Calculated properties

| Compound | Symmetry | Theory | Remark | Enthalpy of mixing ΔH_mix from the I41/amd end members SnO2 and TiO2 [meV atom⁻¹] |
|---|---|---|---|---|
| titanium tin oxide (TiSnO4) | I-4m2 | HSE06 hybrid DFT | doubtful: it includes the strain energy of another functional's geometry | 41.47 |